[DFT-HSE06] 2H-MoSe2, As-for-Mo substitution (remark: this method missed its lab check): acceptor level (0/-) above E_v = 0.59 eV, acceptor level (0/-) below E_c = 0.82 eV
[r²SCAN+rVV10] short-circuited TiN(111)/Pca2_1-Hf0.5Zr0.5O2(001)/TiN(111) heterostructure with each electrode terminated by its Ti plane, 8 cation planes thick, ordered alloy, rock-salt TiN strained to fit the film, abrupt single-domain model, polarization counted from cubic fluorite, with 1/2 O added for each outermost cation at its top interface, polarized away from the top interface, planes counted from the interface that the polarization points away from (remark: not checked against measurements; the film became distorted at an interface): mean Bader charge per cation in cation plane 1 = 2.51 e, mean Bader charge per cation in cation plane 2 = 2.67 e, mean Bader charge per cation in cation plane 3 = 2.67 e, mean Bader charge per cation in cation plane 4 = 2.67 e, mean Bader charge per cation in cation plane 5 = 2.67 e, mean Bader charge per cation in cation plane 6 = 2.63 e
[r²SCAN+rVV10] clean Si(001)-(2×1) surface, band of the twist of SiH2 bonded to Ge and Si (mixed with the wag of SiH2 bonded to Ge and Si; one mode per cell) at the reacting site after the step Si2H6(g) → Si2H5* + H* (at the two atoms of one dimer (bare Si and bare Ge)), A_cell = 2.4 nm² (remark: the product may have lower forms): harmonic frequency = 653 cm-1
[ωB97M-V/SMD//B3LYP-D4 with no outer waters] aqueous [Fe(C2F3O2)(H2O)5]²⁺, octahedral, sextet, ligand bound by 1 carboxyl O; ligand, in any protonation state: trifluoroacetate: energy of the highest occupied molecular orbital = -11.495 eV, energy of the lowest unoccupied molecular orbital (which may be diffuse) = -2.378 eV, ΔG_solv (implicit solvent) = -1016.0 kJ mol⁻¹, electric dipole moment with respect to the center of mass = 29.10 D
[rev-vdW-DF2//r²SCAN+rVV10] InMe3 adsorbed on hydroxylated bixbyite In2O3(111), with 3.4 bridging OH per nm², coverage 0.56 per nm², reacted: split into InC2H6 (on O) and CH3 (on O), 1 In-C bond opened (remark: not checked against measurements; electrons probably enter the slab's conduction band, so it's sensitive to the cell and method; other products may be lower): reaction energy for chemisorption from the gas, with reaction at the surface (negative = exothermic) = -1.96 eV
[ωB97M-V//r²SCAN+rVV10] non-crystalline Al2O3 with 7.2 surface OH groups per square nanometer, reaction Hf(NEtMe)4 → Hf(NEtMe)3* + NEtMe* (Hf(NEtMe)4 = tetrakis(ethylmethylamido)hafnium), slab cell with a surface area of 2.22 nm² (remark: r2SCAN+rVV10 missed its lab check on barriers; includes a surface proton's move; one patch of a glass that a learned potential made; the slab has a lower form): energy barrier with respect to the adsorbed state = 0.99 eV
[ωB97M-V//ωB97X-D3(BJ)] gas-phase oxidative addition Mo(CH2CHCH2)Cp(CO) + Si2H6 → Mo(CH2CHCH2)(SiH3)2Cp(CO) (remark: this method missed its lab check on activation energies; part of the path wasn't followed, so the barrier may be higher): relative enthalpy ΔH of the singlet TS in step 2 of 2 at 298 K (separated reactants as zero) = -126.9 kJ mol⁻¹
[r²SCAN-D4/SMD//B3LYP-D4] the aqueous reaction NH3 + Ta(O)(OH)2(OTa(O)(OH)2) → Ta(O)(OH)2(NH2) + Ta(O)(OH)3, undissociated molecules at 1 mol/L in pure water, no explicit solvent (remark: checked against only a few measurements): ΔG_rxn at 25 °C = 59.7 kJ mol⁻¹
[ωB97X-D3(BJ)] gaseous BH2(SMe), name: (methanethiolato)borane: ZPE = 1.643 eV, harmonic wavenumber of the lowest-frequency vibration = 56 cm-1, maximum harmonic vibrational wavenumber = 3190 cm-1
[r²SCAN+rVV10//rev-vdW-DF2] the reaction CF3C(O)2CHC(CF3)O* → hfac* + O* on Cu(111), hfac: hexafluoroacetylacetonate (remark: the same calculation in rev-vdW-DF2 missed its lab check): reaction barrier measured from the adsorbed reactant = 0.46 eV
[optB88-vdW//rev-vdW-DF2] reaction Sc(Cp)* → Sc* + (Cp)* on Sc/Si-terminated ScSi(010) (axes c < a < b) (remark: the same calculation in rev-vdW-DF2 missed its lab check; the program warned about an electronic state; DFT didn't follow the whole path): reaction barrier measured from the adsorbed reactant = 1.14 eV
[optB88-vdW//rev-vdW-DF2] cyclo[CH(SiI3)CHCHCHCH] adsorbed on Si-terminated CoSi2(111) (remark: the same calculation in rev-vdW-DF2 missed its lab check on binding energies): adsorption free energy in the harmonic approximation at 200 °C and 10 Pa = 0.36 eV, adsorption free energy in the harmonic approximation at 300 °C and 10 Pa = 0.68 eV, adsorption free energy in the harmonic approximation at 400 °C and 10 Pa = 1.00 eV